Computed values

Task: estimate the WC result for NaNb4O5F (space group P4/mmm) (+2% biaxial strain in the (001) plane).
Answer: near-Fermi-level density of states (DOS, window half-width ≈ 0.4 eV) 0.250 states/eV per atom

Q: What does r2SCAN meta-GGA give for V3NaO8 (space group P21/m)?
A: The net spin moment is 0.0 μ_B/atom.